| Formula | Symmetry | Functional | Remark | InP–GaP mixing energy (F-43m endmembers as reference) [meV per atom] |
|---|---|---|---|---|
| In3GaP4 | P-43m | DFT (LDA) | doubtful: it includes the strain energy of another functional's geometry | 16.61 |